Computed values

DFT (r2SCAN) gives ZrHf3N4 (P63/mmc) a lattice parameter along the a axis of 3.186 Å and a unit cell dimension c of 21.21 Å. r2SCAN+D3(BJ)-ATM gives VHfO4(0 1 0) (P2/c) (film 15.3 angstroms in thickness) a maximum atom-resolved spin moment of 0.859 Bohr magnetons. DFT (r2SCAN) gives GaIn4PSb4(0 1 0) (Cm) (film 8.9 angstroms in thickness) a mean nearest-neighbour distance of 2.644 Å, a height difference between the highest and lowest nuclei in the film of 7.601 Å and a shortest interatomic contact of 2.527 Å. r2SCAN+SOC gives a neutral Zr-on-Al antisite (Zr_Al) in Al2Zr6P (P31m) (calculated in a cell of 54 atoms) a density of electronic states g(E) within roughly 0.4 eV on either side of the Fermi level of 0.826 states/eV per atom. DFT (r2SCAN) predicts that a Ge dopant on a Pt site (Ge_Pt) in β-platinum(IV) oxide (1/8 substitution) has a lattice parameter along the a axis of 4.542 Å, a b lattice parameter of 4.475 Å, a unit cell dimension c of 3.117 Å, an average distance from the dopant site to its 6 nearest neighbors of 1.916 Å and an atomic volume change ΔΩ/Ω_0 of -1.452 %. rMS-RPBEl predicts that a neutral missing Al atom (V_Al) in AlAg2CaS4 (I-42m) (32-atom supercell, referenced to the pure elements) (remark: doubtful: it includes the strain energy of another functional's geometry) has a defect formation energy of 5.19 eV. DFT (r2SCAN) predicts that Ba2SiSe2S3 (Cm) (remark: doubtful) has an electron band mass of 0.59 m₀. DFT (LDA) gives CuYP(1 1 0) (I41md) (film 5.5 angstroms in thickness) an E_vac − E_VBM of 3.78 eV. rev-vdW-DF2 predicts that ZnNi2Ca2 (Immm) has a density of electronic states g(E) within roughly 0.4 eV on either side of the Fermi level of 0.541 states/eV per atom. vdW-DF gives Rh substituting for Cu in stannite Cu2ZnSiTe4 (I-42m) (1 in 10) (remark: doubtful: it includes the strain energy of another functional's geometry) a substitution energy E_sub of 1.22 eV. r2SCAN+D3(BJ) gives a Zn dopant on an Ag site (Zn_Ag) (site 1 of 3) in Cu2Ag5 (R-3m) (1/20 substitution) (remark: doubtful) a substitution energy E_sub of -0.17 eV. DFT (LDA) gives TlCo2Se2 (I4/mmm) a density of electronic states g(E) within roughly 0.2 eV on either side of the Fermi level of 0.887 states/eV per atom, a spin polarisation near the Fermi level of 8.72 % and a maximum atom-resolved spin moment of 0.628 Bohr magnetons. Experiment gives TlCo2Se2 (I4/mmm) an ordered moment of 0.46 μB (for Co, incommensurate helical structure, moments in ab-plane, neutron diffraction).